r2SCAN shifted to the HSE06 gap gives MnRbIO6 [#149] an onset of direct absorption at 1 per μm of 4.21 eV, a calculated onset above band gap of 0.10 eV, an onset of direct absorption at 10 per μm of 4.70 eV, a direct absorption at 589 nm of 0.00 per μm and an efficiency of an ideal solar cell 0.5 μm thick by direct absorption of 0.0 %.
r2SCAN+U gives In2MnGeO6 [#146] a Curie Weiss temperature of -12 K.